DFT results

1. TiSiN₂S (Cm): PBE one-third of the trace of the high-frequency dielectric tensor 7.419